First-principles data

amorphous InGaZnO₄ with a low mass density of 5.24 g cm⁻³, random atom, no defects by LAK ΔSCF on r2SCAN geometries (remark: not checked against measurements; a learned potential made the glass) -> site-averaged O 1s CLS (64 sites, site BE minus mean O BE in the defect-free film) 0.03 eV, O 1s core-level shift (CLS) from the mean O 1s BE of the defect-free film, minimum across 64 sites -0.80 eV, ΔBE(O 1s) relative to the O mean in the defect-free film (max of 64 sites) 0.85 eV, 1σ scatter in ΔEB(O 1s) over 64 sites 0.41 eV, mean core-level binding-energy shift ΔEB of O 1s (6 sites bonded to 2 Ga and 1 Zn, zero at the O average of the defect-free film) 0.20 eV, average O 1s binding energy shift of the 3 O atoms coordinated by 3 Ga, with respect to the O average in the defect-free film 0.59 eV
monoclinic HfO₂, native O interstitial, charge 0, on the O site with 3 Hf at 2.04 to 2.14 Å, atom: O with 1 O at 1.49 Å and 3 Hf at 2.15 to 2.28 Å, bonded to the defect's own O by r2SCAN ΔSCF (remark: such values missed their lab check) -> oxygen 1s core-electron binding energy minus its value at the same site in the defect-free lattice 2.63 eV, O 1s XPS chemical shift vs. the mean of all oxygen sites in the defect-free crystal 2.38 eV, initial-state term of ΔEB(O 1s) (defective minus perfect crystal, same site) 2.60 eV, final-state contribution to the O 1s core-level shift relative to the same site in the perfect crystal 0.03 eV
trimethylsilylated α-cristobalite SiO₂(101) (2.4 OSiMe3/nm², 2.4 OH/nm²), O atom (in C3H6O2; bonded to C, and to Si of the surface) of reacted EtCOOH (turned into C4H9O2 (with CH3 from the slab, on Si)), adsorption density 0.61 nm⁻² by HSE06 ΔSCF on r2SCAN+rVV10 geometries (remark: not checked against measurements; one of several forms of this termination; other products may be lower) -> core-level O 1s binding-energy shift (relative to O bonded to C in gaseous EtCOOH) -1.72 eV
non-crystalline HfO₂ layer over a non-crystalline InGaZn₄O₇ underlayer, O atom (bonded to 3 Zn at 1.96 to 2.17 Å and 1 In at 2.13 Å; 2.8 Å into the amorphous InGaZn4O7 from the interface) in a stack by HSE06 ΔSCF (remark: atoms' shifts narrowly missed their lab check; one small model of the interface) -> O 1s XPS peak shift towards higher binding energy from the average position inside the amorphous InGaZn₄O₇ -0.63 eV
SiO₂/Si(110) interface, O atom (bonded to 2 Si at 1.62 to 1.66 Å with an angle of 142°; 3.3 Å from the defect's centre; 0.9 Å into the amorphous SiO2 from the interface) at a Si dangling bond (backed by three Si, a centre of the Pb family) (charge 0; spin moment 1 μB; 0.8 Å into the Si from the interface) in a stack by r2SCAN ΔSCF on HSE06 geometries (remark: atoms' shifts narrowly missed their lab check; one small model of the interface; the mean of any spin-split line) -> ΔEB(O 1s) referenced to the average line position inside the a-SiO₂ layer without the defect -0.89 eV